{"formula": "Fe_i near the SiO2/Si(001) interface in model 2", "case": "depth 1.5 Å in Si (interface 1), bonded to 4 O in charge state +2 and to 6 Si in charge state -2", "xc": "TASK", "remark": "one site in one model; one charge is only metastable; includes a wider rearrangement of the stack; its rebonding leaves an atom further out short of a bond; the defect moves or rebonds away from this site", "E_t − E_v (-1/-2), Si [eV]": 1.78}
{"formula": "P_Si–H complex near the Si(001)/Si4O5N2 interface", "case": "located in Si, interface 1 at a distance of 7.7 Å", "xc": "r²SCAN", "remark": "one site in one model; one charge is only metastable; its depth differs with its charge; the same calculation in HSE06 missed its lab check", "E_t − E_v (+1/0), Si [eV]": -0.07}
{"formula": "interstitial H near the interface of HfO2/SiO2 on Si(110)", "case": "0.1 Å into the Si from interface 1, the upper (110) face of Si against SiO2, bonded to 1 O at charge +1, bonded to 1 Si at charge -1", "xc": "HISS", "remark": "one site in one model; its depth differs with its charge; the same calculation in HSE06 missed its lab check", "E_t − E_v (+1/-1), Si [eV]": 1.28}